titanium tungsten silicide (Ti₂WSi₂) (P4/mbm), V_{Si}⁰ defect, pure-element reservoirs, 30-atom supercell / r2SCAN / defect formation energy 3.2 eV
zirconium tantalum platinum selenide (ZrTa₂Pt₂Se₁₀) (P3̄m1), V_{Pt}⁰ defect, pure-element reservoirs, 45-atom supercell / rVV10 / defect formation energy 3.0 eV
manganese copper germanide (Mn₂CuGe) (P4/mmm), Hᵢ⁰ defect, pure-element reservoirs, 32-atom supercell / r²SCAN+rVV10 / defect formation energy -0.2 eV
Ta₄MoS₃Se₇ (R3m), V_{Se}⁰ defect (site 6 of 7), pure-element reservoirs, 45-atom supercell / HSE06+D3(BJ) (remark: doubtful: it includes the strain energy of another functional's geometry) / defect formation energy 3.2 eV
Y₆PSe₃S₂ (C2/m), Se_{S}⁰ defect, pure-element reservoirs, 36-atom supercell / PBEsol / defect formation energy 0.6 eV
Mo₅Ag intermetallic (C2/m), Ag_{Mo}⁰ defect (site 3 of 3), Ag-rich case, periodic cell with 36 atoms / PET-OMat-S (machine-learned potential) / defect formation energy 1.4 eV
indium gallium aluminum phosphide (In₂GaAl₃P₆) (C2), V_{P}⁰ defect (next to 2 Al and 2 In), pure-element reservoirs, 36-atom supercell / PBEsol / defect formation energy 2.9 eV
Fe6GeSi (P4/mmm), neutral C interstitial, 32-atom cell, from the pure elements / SCAN+rVV10 (remark: doubtful: it includes the strain energy of another functional's geometry) / defect formation energy 2.1 eV
Rh₄Cu₅ intermetallic (I4/mmm), Cu_{Rh}⁰ defect, Rh-rich case, periodic cell with 27 atoms / r2SCAN / defect formation energy -0.2 eV
bismuth sulfide (Bi₂S₃) (P1̄), V_{Bi}⁰ defect (site 3 of 3), S-rich case, periodic cell with 30 atoms / LDA (remark: doubtful: it includes the strain energy of another functional's geometry) / defect formation energy 1.9 eV
SrAg₃Ga₂ intermetallic (P6/mmm), Srᵢ⁰ defect, pure-element reservoirs, 36-atom supercell / PET-OMat-S (machine-learned potential) / defect formation energy 2.0 eV
UFe₄Al₈ intermetallic (C2/m), Hᵢ⁰ defect, pure-element reservoirs, 26-atom supercell / PBEsol / defect formation energy -0.2 eV